DFT results

compound & symmetry & system & functional & result & observed \\
\hline
tetragonal B$_2$NP & P-4m2 & - & PET-OMAD-S (machine-learned potential) & lowest optical phonon at the zone centre (negative if imaginary) 400.4 cm⁻¹; mean lattice thermal conductivity at 300 K 98.14 W/(m K); lattice thermal conductivity across the c axis at 300 K 97.96 W/(m K); lattice thermal conductivity along the c axis at 300 K 98.50 W/(m K); mean lattice thermal conductivity at 300 K with a single isotope of each element 103.2 W/(m K) & - \\
trigonal Cu$_2$TiP$_2$ & P-3m1 & constrained to the Cu$_2$HfP$_2$ lattice & vdW-DF3-opt2 & density of states within about 0.2 eV of the Fermi level 0.239 states/eV per atom & - \\
trigonal In$_4$Bi & P-3m1 & -1.6% [1-100] uniaxial strain & r²SCAN & calculated band gap 0.00 eV & - \\
PtPd2Al & P4/mmm & on the lattice of PtPd2In & rev-vdW-DF2 & density of states within about 0.2 eV of the Fermi level 0.865 states/eV per atom; mean Fermi velocity 3.366 10⁵ m/s & - \\
tetragonal La$_2$YCd & P4/mmm & - & HSE06 & lowest optical phonon at the zone centre (negative if imaginary) -45.08 cm⁻¹ & - \\
Sc2SiGeSe6 & R3 & -1.5% biaxial strain in the (0001) plane & rVV10 & energy relative to the unstrained cell 3.993 meV/atom; mean in-plane stress, positive in tension -1.726 GPa & - \\
Pb2SnF8 & C2/m & - & HSE06 & volume 17.2 Å³/atom & - \\
tetragonal W$_4$Rh & I4/mmm & - & MACE-MPA-0 (machine-learned potential) & lowest optical phonon at the zone centre (negative if imaginary) 66.91 cm⁻¹ & - \\
hexagonal KLiSe & P-6m2 & - & PBEsol & formation energy -1.14 eV/atom & - \\
rhombohedral BaMgTe$_2$ & R3m & - & r²SCAN & volume 34.2 Å³/atom & - \\
Heusler TiCo2Al & Fm-3m & +3.6% biaxial strain in the (001) plane & PBEsol & magnetic moment 0.23 μB/atom & unstrained TiCo2Al (L2_1, Fm-3m): saturation moment per atom = 0.175 μB \\
stannite Cu$_2$ZnSnSe$_4$ & - & (110) in-plane biaxial strain of +1% & PBEsol & lowest optical phonon at the zone centre (negative if imaginary) 57.82 cm⁻¹ & - \\